Simulation summary

| crystal | system | method | remark | overall free-energy barrier ΔG‡ (25 °C, largest climb from the reactants or any earlier minimum) [kJ/mol] |
|---|---|---|---|---|
| Si–Br bond-breaking reaction of Si(SiH<sub>3</sub>)<sub>3</sub>–Br, a cluster model for Si following halogen-based etching, with OH⁻(aq) | 6 extra explicit H2O, [etchant] = 1 M, associative alternative to the lowest pathway found | ωB97M-V/SMD//B3LYP-D4 | this method missed its lab check; rough, as a constrained structure stands in for a saddle | 35.3 |
| Si-Si scission by OH⁻(aq) (Si model cluster: SiF<sub>3</sub>-SiH(SiH<sub>3</sub>)<sub>2</sub>) | 3 extra explicit H2O, [etchant] = 1 M, associative alternative to the lowest pathway found | r²SCAN-D4/SMD//B3LYP-D4 | this method missed its lab check; rough, as a constrained structure stands in for a saddle | 49.5 |